crystal & system & theory & remark & result \\
\hline
reaction NiCp(NO)* + O* → Ni(NO)* + cyclo[CH(O)CHCHCHCH]* on Ni(111) & - & r²SCAN+rVV10//rev-vdW-DF2 & this method puts whole depositions too far uphill; a ligand is bound by another atom than usual & energy of reaction with all species adsorbed separately 1.02 eV \\
diamond(111), with one H on each top C atom & etch step (*C)3CH + Br(g) → (*C)3C• + HBr(g) (Br• taking H), 0.88 nm² cell & HSE06-D3(BJ)//r²SCAN+rVV10 with a CCSD(T) cluster correction & not checked against measurements; without the halogen atom's spin-orbit coupling & overall reaction energy, separated reactants to separated products 0.66 eV \\
HN(CH$_{3}$)$_{2}$(a) → N(CH$_{3}$)$_{2}$(a) + H(a) on RuAl(110)-Al/Ru & - & RPBE//rev-vdW-DF2 & not checked against measurements & energy of reaction with all species adsorbed separately 0.27 eV \\
the reaction Ti(CH3)Cp2* → Ti(CH3)(Cp)* + (Cp)* on Si-terminated TiSi(210) (axes b < c < a) & - & r²SCAN+rVV10//rev-vdW-DF2 & this method puts whole depositions too far uphill & energy of reaction with all species adsorbed separately -0.80 eV \\
C$_{2}$H$_{2}$* dissociation to 2 CH* on CoAl(110) (mixed Al/Co termination) with an AlCl coverage of 4.4 nm⁻² & surface cell area 0.91 nm² & RPBE//rev-vdW-DF2 & not checked against measurements & energy of reaction with all species adsorbed separately 0.34 eV \\
amorphous As2Se3 & reaction Se-Se + H2O → Se-OH + H-Se of one molecule with one Se-Se bond, at one 2.36 Å bond picked for a low transition state, with the attacked Se bonded to 1 Se and 1 As, and the leaving Se to 1 Se and 1 As at an angle of 99° to the bond & r²SCAN on r²SCAN+rVV10 geometries & the same calculation in r2SCAN+rVV10 missed its lab check on reaction energies; a learned potential made the glass & E(product) − E(empty glass) − E(free molecule) 1.23 eV \\
the reaction Mo(PF3)3* → Mo(PF3)2* + PF3* on Mo/N-terminated β-Mo2N(001) & - & r²SCAN+rVV10//rev-vdW-DF2 & this method puts whole depositions too far uphill & energy of reaction with all species adsorbed separately -0.21 eV \\
Ta(110) with 0.8 F per nm² on its terrace & etch step *TaF2 + *F → TaF3(g) (the Ta is an adatom, and takes F from the terrace), 1.23 nm² cell & RPBE//r²SCAN+rVV10 & not checked against measurements & energy of reaction to the adsorbed products, desorption energy not included 0.64 eV; reaction energy to the adsorbed product in its lowest form found 0.29 eV \\
cyclo[CH$_{2}$CH$_{2}$CH$_{2}$CH$_{2}$CH$_{2}$CH$_{2}$CH$_{2}$CH]* → cyclo[CH$_{2}$CH$_{2}$CH$_{2}$CH$_{2}$CH$_{2}$CH$_{2}$CHCH]* + H* on Ir(100) & - & r²SCAN+rVV10//rev-vdW-DF2 & not checked against measurements & energy of reaction with all species adsorbed separately -0.87 eV \\
amorphous Si$_{2}$N$_{2}$O with NH$_{2}$, OH and NH surface densities of 1.7, 3.4 and 3.4 nm⁻², respectively & etch step (*N)(*O)2Si(NH2) + HF(g) → (*N)(*O)SiF(NH2) + *OH (HF breaking the Si-O back bond), site: Si, initial bonds: O 1.63 Å, O 1.64 Å, N 1.71 Å, N 1.72 Å, bond broken: 1.63 Å, cell area: 1.18 nm² & r²SCAN+rVV10 & not checked against measurements; its edge-sharing tetrahedra may be unusually reactive; one patch of a glass that a learned potential made; one site of one small amorphous model; the surface is metastable, as it has a lower form & product energy relative to the separated reactants -0.36 eV \\
organosilicate glass (SiCOH) with 25% of the bridging O atoms replaced by CH$_{2}$ (Si$_{32}$C$_{16}$O$_{48}$H$_{32}$ supercell) & reaction Si-C + H2S → Si-SH + H-C of one molecule with one Si-C bond, scission of one 1.87 Å bond chosen for its low-lying transition state, with 2 O and 2 C around the attacked silicon and 2 H and 2 Si around the leaving carbon, whose other bonds lie 109°, 110° and 111° from it & rev-vdW-DF2 on r²SCAN+rVV10 geometries & the same calculation in r2SCAN+rVV10 missed its lab check on reaction energies; the glass is a bond-switching model & E(product) − E(empty glass) − E(free molecule) 0.38 eV \\
dissociation of adsorbed CH$_{3}$F into adsorbed CH$_{3}$ and F on Si/Ti-terminated C54 TiSi$_{2}$(131) (a < b < c setting) & - & optB88-vdW//rev-vdW-DF2 & not checked against measurements & energy of reaction with all species adsorbed separately -2.20 eV \\
dissociation step *CHCCHCH$_{2}$CHC → *CCHCH$_{2}$CHC + *CH on the (111) facet of Pt & - & RPBE//rev-vdW-DF2 & not checked against measurements & energy of reaction with all species adsorbed separately -0.79 eV \\
amorphous TiO$_{2}$ network & reaction Ti-O + HCl → Ti-Cl + H-O of one molecule with one Ti-O bond, attack at the Ti of one TiO6 unit, 2.02 Å bond taken as typical, leaving O shared by 3 Ti at 101° and 138° to this bond & r²SCAN+rVV10 & this method missed its lab check on reaction energies; a learned potential made the glass; other bonds change too; the search is unsure in glasses with a metal; the molecule splits at another bond first; the attacked bond doesn't fully break & E(product) − E(empty glass) − E(free molecule) 1.05 eV \\
reaction Al(C2H5)(dmap)* → Al(dmap)* + C2H5* on Al/Cu-terminated θ-CuAl2(101) & dmap: 1-dimethylamino-2-propoxide & rev-vdW-DF2 & this method puts whole depositions too far uphill & energy of reaction with all species adsorbed separately 0.15 eV \\
AlOF in amorphous form & ligand transfer F* + HCOOH → HCOO* + HF, which hands HCOO to a top Al atom (originally bonded to 4 F and 2 O), 1.39 nm² surface cell & rev-vdW-DF2//r²SCAN+rVV10 & not checked against measurements; one site of one small amorphous model; other bonds change too; the product has a lower form; the starting site has a lower form & overall reaction energy, separated reactants to separated products 1.31 eV; energy change on desorption of the gaseous product 1.47 eV \\